Calculated properties

1. Ti2Pd2In (P4/mbm, no. 127): r2SCAN, for the best-conducting or the mean polarisation (remark: above a zero of ε1 at 3.13 eV that is too damped to count) first plasmon energy E_p (best-conducting or mean polarisation) 12.32 eV
2. K2(OH)Br (P21/m): r2SCAN+rVV10 average volume per atom 22.2 Å^3/atom
3. K3GaP2 (Ibam, no. 72), temperature: 300: Boltzmann equation in PET-OMAD (on a structure that the potential relaxed and DFT didn't) Λ_50 at 300 K (phonon BTE, MLIP) 7.0 nm
4. TlGeI2Cl (Cmc21, no. 36): r2SCAN+rVV10 E_f -0.67 eV atom⁻¹
5. RbNaBe2(BO3)2 (P-3m1): hybrid DFT (HSE06) calculated band gap 4.86 eV
6. CsAc(CO3)2 (C2/c, no. 15): PBE0 PBE0 band gap 7.19 eV
7. NaLi3H4 (P4/mmm), temperature: 600, bands: hse06, doping: 20: Boltzmann transport at a constant relaxation time (r2SCAN's bands fitted to HSE06's, with spin-orbit coupling) n-type Seebeck coefficient S (CRTA, n = 10²⁰ cm⁻³, T = 600 K) -215 μV/K, electron conductivity effective mass m*_c (n = 10²⁰ cm⁻³, T = 600 K) 0.42 m₀, N_v*K* for electrons (n = 10²⁰ cm⁻³, T = 600 K) 4.7, n-type PF_max (600 K, τ = 10 fs) 34.3 μW/(cm K²), maximum n-type power factor along the best axis at 600 K (τ = 10 fs) 51.2 μW/(cm K²), ratio of the maximum n-type power factor along the best axis to the worst-axis power factor at the same carrier concentration and 600 K 65.2
8. hafnium dodecaboride (HfB12) (Fm-3m, no. 225): DFT (r2SCAN) average volume per atom 7.7 Å^3/atom